Calculated properties

NbN (space group Fm-3m), biaxial tension, εxx = εyy, σzz = 0, z ⊥ (111) by PBEsol (remark: in r2SCAN the structure is unstable, or nearly so, even before it's strained) => average biaxial true stress at 0.8% equibiaxial strain 2.65 GPa, average biaxial true stress at 2% equibiaxial strain 7.26 GPa, average biaxial true stress at 4% equibiaxial strain 15.5 GPa, average biaxial true stress at 6% equibiaxial strain 22.4 GPa, average biaxial true stress at 8% equibiaxial strain 28.5 GPa, average biaxial true stress at 10% equibiaxial strain 33.0 GPa
transition state of the gas-phase ligand exchange Rh(hfac)(CO)2 + SiH2I2 → RhI(CO)2 + SiH2IOC(CF3)(CHC(CF3)(O)), singlet path; hfac: hexafluoroacetylacetonate by ωB97X-D3(BJ) => imaginary frequency magnitude 58 cm^-1, sum of Hirshfeld atomic charges Σq over the fragment from reactant 1 0.12 e
amorphous ternary oxide containing indium and gallium in a mole ratio of 2 to 1, H atom (of a hydroxyl; nearest O at 0.991 and 1.75 Å; its O has In at 2.16 Å (which has 6 O), In at 2.27 Å (6 O), In at 2.32 Å (6 O)) at interstitial H (charge -1; as a hydroxyl; nearest metals In at 2.5 Å, In at 2.7 Å, In at 2.7 Å, In at 2.7 Å and In at 2.8 Å) by HSE06 on r²SCAN geometries (remark: such values missed their lab check, which had only other elements; a learned potential made the glass; metals trap two of the electrons, and in HSE06 such forms are almost never as stable as charge +1; includes a lasting rearrangement of the glass) => ²H quadrupole coupling C_Q (eQV_zz/h) 0.214 MHz, EFG tensor asymmetry 0.06
a-In–Ga–Zn–O with cation ratio In:Ga:Zn = 1:1:4, Zn atom (bonded to 4 O; 2.81 Å from the defect) at an O vacancy holding one H (charge +1; as H on metal; the missing O was bonded to 1 Ga and 2 Zn; nearest metals Ga at 1.8 Å, Zn at 2.1 Å, Zn at 2.8 Å, Zn at 3.2 Å and Zn at 3.3 Å) by r2SCAN (remark: not checked against measurements; a learned potential made the glass; without the cell's charged background, about 0.2 eV higher per unit of positive charge; with the core hole its sign may differ) => ΔEB(Zn 1s, initial state) with respect to the pristine-film Zn average 0.61 eV, change in the atom's initial-state Zn 1s binding energy on introducing the defect 0.49 eV
pre-reactive complex for the protonolysis reaction HfF4 + H2O2 → Hf(OOH)F3 + HF in the gas phase, multiplicity: singlet by ωB97X-D3(BJ) => entropy relative to the separated reactants at 298 K and 1 bar -139.8 J/(mol K), sum of Hirshfeld atomic charges Σq over the fragment from reactant 1 -0.17 e
NiSi2 (space group Fm-3m), vacancy-assisted Ca migration, occupying the Si lattice site, associated with a missing Si atom by PBEsol on r²SCAN geometries (remark: not checked against measurements; activation energies built on it missed their lab check) => barrier to long-range 3D migration 1.91 eV, highest saddle-point energy for solute jumps, relative to the most stable solute–vacancy pair 1.91 eV
unsupported monolayer h-BN, recoil ejection of N from the surface, N knocked outward at 0° to the surface normal, no atom higher, 3 N-B bonds to the substrate, 4.06 nm² supercell at 0 K by r²SCAN molecular dynamics (remark: not checked against measurements) => outward kinetic energy of escaped nitrogen (estimated, 20.66 eV recoil) 1.25 eV, outward kinetic energy of escaped nitrogen (estimated, 21.55 eV recoil) 3.14 eV, outward kinetic energy of escaped nitrogen (estimated, 23.46 eV recoil) 6.11 eV
pristine RuAl(110), ordered monolayer of the thiol C11H24OS (R-SH → RS* + ½ H2, R = 11-hydroxyundecyl), molecular coverage 3.19 nm⁻², 2 per periodic cell by rev-vdW-DF2 (remark: this kind of calculation missed its lab check; r2SCAN+rVV10's magnetism here may be an artefact; such tilts were far too large) => average inclination of the tails to the substrate normal 58.5 deg
orthorhombic (Pca2_1) Hf0.5Zr0.5O2(001) ferroelectric capacitor with N-terminated HfN(111) electrodes at zero bias, 8 cation layers, ordered alloy, rock-salt HfN strained to match the film, abrupt interfaces, single domain, polarization referenced to cubic fluorite by r²SCAN+rVV10 (remark: this method missed its lab check; the electrode is strained by up to 5.3%; an electrode reconstructed; sensitive to spin; includes any change in the interface's bonding) => ferroelectric modulation of the electron barrier height (polarisation away from minus towards the electrode) 0.75 eV, effective electrode screening length (λ_eff) 0.071 angstrom
[Hf(C2H3O2)2(OH)3(H2O)]⁻ anion in water, pentagonal bipyramidal, singlet, ligand bound by 3 carboxyl O; ligand, in any protonation state: acetate by ωB97M-V/SMD//B3LYP-D4 with no outer waters => smallest Wiberg bond index for carboxy O atoms bound to Hf 0.30, maximum Hf–O(carboxyl) Wiberg bond index (WBI) 0.47, lowest Hf–hydroxide bond order (Wiberg) 0.74, maximum Hf–OH Wiberg bond index 0.76, WBI(Hf–OH₂) 0.30
Si(110) slab with H atoms on the remaining surface sites, band of the bend of SiH bonded to three Si (4 modes per cell) at the reacting site after the step SiH2Cl2(g) → SiH2Cl* + Cl* (at two bonded surface atoms (bare Si and bare Ge)), 1.3 nm² surface cell by rev-vdW-DF2 (remark: the product may have lower forms) => mean harmonic wavenumber weighted by IR intensity 604 cm^-1
zinc-blende InAs (space group F-43m), Gd on In's site, neutral by r²SCAN + T-matrix and Boltzmann transport (remark: this method missed its lab check; the host's gap nearly or wholly closes in this functional) => critical defect density nc for a 10% loss of lattice thermal conductivity (LTC) at 300 K 4.7e+18 per cm³, critical defect density nc for a 50% loss of lattice thermal conductivity (LTC) at 300 K 1.1e+20 per cm³
Y–O bond cleavage in Y(OH)F(H2O)-OY(OH)2(H2O) (a cluster model of Y2O3) by HF in aqueous solution, 3 additional explicit waters, etchant concentration 1 mol/L, via initial coordination of the entering group to the metal by LC-ωPBE-D3(BJ)/SMD//B3LYP-D4 (remark: this method missed its lab check; the metal has fewer neighbors than in many solids, so may react far more easily than its film; the metal may hold too few waters; ωB97M-V's barriers on metals are below measured ones; forms with a further bridge, which can be much lower, were left out) => ΔG‡ at 25 °C (maximum rise in G from the reactants or any prior minimum) 29.9 kJ mol⁻¹, log10 of the per-bond transition state theory rate in s⁻¹ at 25 °C in 1 M etchant 7.6
Ti5Si3(0001) slab with one Ag atom substituted at the Ti site 3.8 Å below its Si/Ti-terminated surface by RPBE on rescaled rev-vdW-DF2 geometries (remark: the same calculation in rev-vdW-DF2 missed its lab check on pure metals) => substitutional energy of Ag at the Ti site (μ_Ag and μ_Ti from the pure solids) 2.17 eV
cubic Y2O3 (space group Ia-3), N on O's site, charge +4, C1 symmetry, local vibrational mode: the 3rd highest of 3, mostly of atoms other than the defect's N by r2SCAN => fraction of the mode's kinetic energy on one O atom 1.36 Å from the defect N atom 0.45, fraction of the mode's kinetic energy on one O atom 1.37 Å from the defect N atom 0.45, fraction of the mode's kinetic energy localized on the defect's N atom 0.06
CH3CH2I* on hfac-precovered Ru(0001) (1.3 hfac/nm²), 1.59 nm² cell, hfac: hexafluoroacetylacetonate by rev-vdW-DF2 (remark: this method missed its lab check on clean surfaces; the clean surface's cell may differ in width) => shift in adsorption energy vs. the clean surface (positive if weaker) -0.30 eV
gaseous Hf(NMe2)3(OEt), name: tris(dimethylamido)(ethoxo)hafnium by G0W0@ωB97X-D3(BJ)//ωB97X-D3(BJ) (remark: not checked against measurements) => electron binding energy of occupied level 7, numbered downward from the highest with degenerate levels taken together 13.6 eV, electron binding energy of occupied level 8, numbered downward from the highest with degenerate levels taken together 14.1 eV, electron binding energy of occupied level 9, numbered downward from the highest with degenerate levels taken together 14.8 eV, electron binding energy of occupied level 10, numbered downward from the highest with degenerate levels taken together 15.2 eV, electron binding energy of occupied level 11, numbered downward from the highest with degenerate levels taken together 15.3 eV, electron binding energy of occupied level 12, numbered downward from the highest with degenerate levels taken together 15.5 eV
clean TiN(100) surface, surface Ti atom (bonded to 5 N, and to F of the adsorbate; 0.2 Å above the adsorbate-free surface's top heavy atom) beside the adsorbed product of the step WF6 → WF5* + F*, θ = 0.86 nm⁻² by r²SCAN ΔSCF on r²SCAN+rVV10 geometries (remark: its lab check passed, but had no case like this; the program warned about the relaxation's electronic state; the product may have lower forms) => ΔBE(Ti 2p3/2) vs. the substrate peak 0.47 eV, initial-state contribution to the substrate-referenced titanium 2p3/2 binding-energy shift 0.82 eV, final-state contribution to the Ti 2p3/2 core-level shift relative to the substrate peak -0.35 eV
α-Al2O3 (space group R-3c), C on O's site, net spin 0 μB at charge +6 and 1 μB at charge +5, in a metastable form at charge +5 by r2SCAN (remark: it has rearranged away from the named sites; one charge is never the lowest (negative U); the same atoms are lower as another defect; an unsure charge correction; such energies were too low in their lab check) => vertical photoluminescence energy for electron capture at charge +6 3.58 eV, vertical optical ionization energy, hole to the valence band, initial charge state +6 3.57 eV
m-HfO2(001), aminated, with bridging NH2 and bridging OH densities of 3.8 and 3.8 per nm² respectively, band of the Hf-Cl stretch of Cl bonded to Hf (the higher in wavenumber of 2 such; one mode per cell) at the reacting site after the step N-H* + HfCl4 → N-HfCl3* + HCl, 1.1 nm² surface cell by rev-vdW-DF2 (remark: such values missed their lab check in r2SCAN+rVV10; the product may have lower forms) => harm. freq. 354 cm^-1
Mo (space group Im-3m), atomic S_ads on the (110) face, unreconstructed stepped (5 4 -1) slab, [1-11]-oriented steps, terraces 11.5 Å wide, one S adatom every 8.1 Å along the step, bound to 1 terrace, 1 step-edge and 2 step-base Mo atoms by PBEsol => height h above the ideal (unrelaxed) step edge -0.38 angstrom, lateral offset from the unrelaxed step edge toward the lower terrace 2.32 angstrom, minimum S-Mo distance 2.45 angstrom
gaseous ZrEt, name: ethylzirconium by binary-encounter-Bethe (BEB) theory on G0W0 levels//ωB97X-D3(BJ) (remark: not checked against measurements; a ground state's spin is unsure) => σ_max (total electron-impact ionization) 13.9 Å², electron ionization (EI) cross-section peak energy 56 eV
amorphous ternary oxide containing indium and zinc in a mole ratio of 1 to 5, Zn atom (bonded to 4 O; 3.48 Å from the defect) at an O vacancy (charge +2; the missing O was bonded to 1 In and 3 Zn; nearest metals Zn at 2.2 Å, In at 2.3 Å, Zn at 2.3 Å, Zn at 2.5 Å and Zn at 3.3 Å) by HSE06 on r²SCAN geometries (remark: such values missed their lab check; a learned potential made the glass; the sign means little, as η is near 1) => electric quadrupole interaction constant C_Q(⁶⁷Zn) 11.3 MHz
AlN(0001) with 3/4 ML of F (1 ML = one per top-layer Al atom), intact adsorbed H2O, θ = 1.00 nm⁻² by r²SCAN on r²SCAN+rVV10 geometries (remark: the slab has an unscreened polarization field; a bond of the surface opens) => vacuum-level shift upon adsorption (vs. the adsorbate-free surface) 0.22 eV